First-principles data

compound	symmetry	system	method	calculated energy gap [eV]	experiment
tetragonal Ba1 O6 Sr1 Zr2	P4/mmm	shear strain of +4.5% between the [001] and [100] directions	DFT (PBE)	3.04	-
rhombohedral Ca4 Cd1 Hg1 Li2	R-3m	-	PBE+D3	0.00	-
rhombohedral Ga1 O6 Sc3	R3	-	DFT-LDA	4.17	-
NaCl-type silver iodide	-	-	PW91	0.81	AgI (phase not stated): band gap 2.78 eV
tetragonal aluminum niobate (AlNbO4)	P-4m2	-	HSE03	3.26	-
hexagonal B2 Si1 Ti3	P6_3/mmc	+1.6% (0001) biaxial strain	DFT (PBEsol)	0.00	-
rhombohedral RbGeI3	R3m	-	GW (G0W0@PBE)	0.69	-
CuF2	Pbca	-0.5% uniaxial strain along [100]	HSEsol	4.75	-